First-principles data

GGA-PBEsol run on WMo3N4 in P-6m2, No. 187 finished: volume = 10.0 Å³ per atom